Compound & Space group & Functional & Energy of mixing from Na6ZnSe4 and Na6ZnS4 in the P63mc structure [meV/atom] \\
\hline
Na6ZnSe3S & P63mc & DFT-PBEsol & 2.775 \\